First-principles data

We ran hybrid DFT (HSE06) on Ti2Pd2GeSi [No. 160] (+2.4% biaxial strain in the (0001) plane) and found that its computed band gap Eg is 0.82 eV.

When PbLaAuSeTe2 [No. 63] (on the lattice of PbLaAgSeTe2) is calculated with CAM-B3LYP, the computed band gap Eg is 3.83 eV.

When NaLuO2 [P63/mmc] (+2% uniaxial strain along [1-100]) is calculated with DFT (PBEsol), the computed band gap Eg is 3.28 eV.

When MoSTe [No. 187] is calculated with DFT (LDA), the computed band gap Eg is 0.00 eV.

We ran DFT (r2SCAN) on Li2SrTiO4 [I-42m] (on the lattice of Li2BaTiO4) and found that its computed band gap Eg is 5.16 eV.

We ran DSH on Na6Ga2As3P [Cm] (on the lattice of Na6Al2As3P) and found that its computed band gap Eg is 1.82 eV.

When cobalt phosphosulphide [No. 31] (+2% uniaxial strain along [100], other dimensions held) is calculated with MS-PBEl, the computed band gap Eg is 0.70 eV. Experiment gives unstrained CoPS (pyrite-type derivative, tetragonal) a band gap of 0.4 eV (298 K).

When Al2CO [P-4m2] is calculated with DFT (PBEsol), the computed band gap Eg is 0.92 eV.

When Ta2VRh [P4/mmm] is calculated with DFT (r2SCAN), the computed band gap Eg is 0.00 eV.

We ran hybrid DFT (HSE06) on RuGe2 (ruthenium germanide) [No. 58] and found that its computed band gap Eg is 0.00 eV.

We ran DD-r2SCANH on Ca2AgInTe4 (calcium silver indium telluride) [No. 121] and found that its computed band gap Eg is 2.54 eV.

We ran hybrid DFT (HSE06) on In2PAs [No. 156] (-2.4% biaxial strain in the (0001) plane) and found that its computed band gap Eg is 0.61 eV.